{"formula": "BaZnOS(1 0 0) slab", "sg": "Cmcm", "case": "outermost layer BaZnOS, subsurface BaZnOS", "xc": "r2SCAN meta-GGA", "surface energy [J/m²]": 0.80}
{"formula": "Sr3Al2As4", "sg": "C2/c", "case": "interstitial Al", "xc": "HSE06 hybrid DFT", "transition level above valence band (+3/+2) [eV]": 0.86, "transition level below conduction band (+3/+2) [eV]": 0.91, "transition level above valence band (+2/+1) [eV]": 0.90, "transition level below conduction band (+2/+1) [eV]": 0.88, "transition level above valence band (+1/0) [eV]": 1.32, "transition level below conduction band (+1/0) [eV]": 0.46}
{"formula": "wurtzite ZnS", "sg": "P6₃mc", "case": "antisite S on the Zn sublattice", "xc": "r2SCAN with HSE06 band edges", "unpaired electrons (charge +2)": 0.00, "unpaired electrons (charge +1)": 1, "unpaired electrons (charge 0)": 0.00, "unpaired electrons (charge -1)": 1, "unpaired electrons (charge -2)": 0.00}
{"formula": "Ba₂InSbSe₅", "sg": "Cmc2₁", "case": "substitutional Sn on the Sb site, in the growth that favours it most", "xc": "r2SCAN+rVV10 with HSE06 band edges", "remark": "further charges may be stable; By its imaginary polar vibration the perfect crystal would distort at 0 K, and these numbers are for the undistorted form", "formation energy with Fermi level in mid gap [eV]": 0.14}
{"formula": "Cu₂CdSiSe₃S", "sg": "Cm", "case": "substitutional N on the Se site, site 4b at 0.13 0.22 0.75", "xc": "r2SCAN with HSE06 band edges", "remark": "further charges may be stable", "transition level above valence band (0/-1) [eV]": 0.43, "transition level below conduction band (0/-1) [eV]": 1.24}
{"formula": "ZnSe", "sg": "F-43m", "case": "As migration by the interstitial mechanism, zinc-blende, charge -1", "xc": "r2SCAN meta-GGA", "remark": "In r2SCAN, at the highest saddle, a mostly filled level lies 0.18 eV above the host's conduction edge, so with that method's gap the defect may not hold this charge there", "migration barrier (in all three dimensions) [eV]": 0.76}
{"formula": "BaCaO₂", "sg": "Pnma", "case": "antisite Ca on the Ba sublattice", "xc": "r2SCAN with HSE06 band edges", "transition level above valence band (+1/0) [eV]": 0.65, "transition level below conduction band (+1/0) [eV]": 3.62}
{"formula": "rhombohedral BaBiO₃", "sg": "R3̄", "case": "substitutional F on the O site, in the growth that favours it most", "xc": "r2SCAN with HSE06 band edges", "remark": "further charges may be stable", "formation energy with Fermi level in mid gap [eV]": 0.62}
{"formula": "beta-Ga₂O₃", "sg": "C2/m", "case": "Li–Li defect pair (Li_Ga–Li_Ga)", "xc": "HSE06 hybrid DFT", "remark": "the host may rearrange around Li_Ga–Li_Ga(+2)", "binding energy (positive if they attract) (Li_Ga(+1) + Li_Ga(+1) → Li_Ga–Li_Ga(+2)) [eV]": 1.78}
{"formula": "B2 RuAl", "case": "Ni as a dilute alloying solute", "xc": "r2SCAN meta-GGA", "remark": "it replaces Ru", "heat of solution at saturation [eV]": 0.14, "change of volume [Å³ per solute atom]": -2.6}
{"formula": "Ca₂RhCu₃", "sg": "R3̄m", "case": "Mn as a dilute alloying solute", "xc": "r2SCAN meta-GGA", "remark": "it replaces Cu; with a chemical potential of -0.16 eV for the replaced atom", "heat of solution from its element [eV]": 0.18}
{"formula": "BaW2TeO9", "sg": "P21", "case": "Sb on Te's site, in the growth that favours it most", "xc": "r2SCAN with HSE06 band edges", "remark": "further charges may be stable", "formation energy with Fermi level in mid gap [eV]": 0.92}
{"formula": "TmN(1 1 0) slab", "sg": "Fm3̄m", "case": "outermost layer TmN, subsurface TmN", "xc": "r2SCAN meta-GGA", "remark": "4f levels left out", "filled surface states above valence top [eV]": 0.33, "tensile surface stress averaged over directions [N/m]": 1.0}
{"formula": "Bi₃O₂Se₃(0 0 1) slab", "sg": "I4/mmm", "case": "outermost layer Se, subsurface Bi, from the bulk band edges", "xc": "r2SCAN+rVV10", "ionization potential [eV]": 5.07}
{"formula": "Ba₃Al₂As₄(0 1 1) slab", "sg": "Pnma", "case": "outermost layer Ba, subsurface As", "xc": "r2SCAN+rVV10", "outer atoms move out from slab middle (Ba) [Å]": -0.20}
{"formula": "zincblende GaAs", "sg": "F4̄3m", "case": "substitutional Sn on the As site", "xc": "r2SCAN with HSE06 band edges", "zero phonon line (electron capture at charge 0) [eV]": 0.93, "relaxation energy (electron capture at charge 0) [eV]": 0.12, "mean phonon energy (electron capture at charge 0) [meV]": 28, "lower bound on the Huang Rhys factor (electron capture at charge 0)": 4.3, "classical barrier to nonradiative capture (electron capture at charge 0) [eV]": 1.34, "emission peak if radiative (electron capture at charge 0) [eV]": 0.81}
{"formula": "c-Si", "case": "Se–In defect pair (Se_Si–In_Si)", "xc": "HSE06 hybrid DFT", "remark": "at or just beyond a band edge in HSE06", "transition level above valence band (0/-1) [eV]": 1.23, "transition level below conduction band (0/-1) [eV]": -0.09}
{"formula": "kesterite Cu2ZnSnSe4", "sg": "I-4", "case": "Sn on Zn's site", "xc": "r2SCAN with HSE06 band edges", "remark": "further charges may be stable", "emission width at 300 K (hole capture at charge +1) [eV]": 0.25}
{"formula": "C₁₂H₁₆CuN₄O₄(0 1 0) slab", "sg": "P2₁/c", "case": "outermost layer half a layer of H, subsurface H, H, H, O, CO, C, C₂H₃, C, N, CuC₂H₂N₂, N, C, C₂H₃, C, CO, O, H, H, H, 2 H and H, from the bulk band edges", "xc": "r2SCAN+rVV10", "ionization potential [eV]": 4.69}
{"formula": "Hf₃ZrO₈", "sg": "P1", "case": "substitutional Nb on the Hf site, site 1a at 0 0.5 0.44", "xc": "r2SCAN with HSE06 band edges", "unpaired electrons (charge +1)": 0.00, "unpaired electrons (charge 0)": 1, "unpaired electrons (charge -1)": 2}
{"formula": "K₄GeSe₄", "sg": "P4̄3n", "case": "Se self-interstitial", "xc": "r2SCAN+rVV10 with HSE06 band edges", "transition level above valence band (+2/+1) [eV]": 0.44, "transition level below conduction band (+2/+1) [eV]": 2.79, "transition level above valence band (+1/0) [eV]": 0.70, "transition level below conduction band (+1/0) [eV]": 2.54, "transition level above valence band (0/-2) [eV]": 2.96, "transition level below conduction band (0/-2) [eV]": 0.28}
{"formula": "m-HfO₂", "case": "In–F defect pair (In_Hf–F_O)", "xc": "HSE06 hybrid DFT", "remark": "the host may rearrange around In_Hf(+1)", "binding energy (positive if they attract) (Fermi level at the host's own trapped hole's level) [eV]": 0.06}
{"formula": "Y₂CrS₄(0 1 0) slab", "sg": "Pca2₁", "case": "outermost layer S (out of YCrS₃), subsurface YCrS₂ (out of YCrS₃) and Y, from the bulk band edges", "xc": "HSE06 hybrid DFT", "electron affinity [eV]": 4.32}
{"formula": "ReO3-type ScF₃", "case": "H interstitial, in the growth that favours it most", "xc": "r2SCAN with HSE06 band edges", "formation energy with Fermi level in mid gap [eV]": 1.15}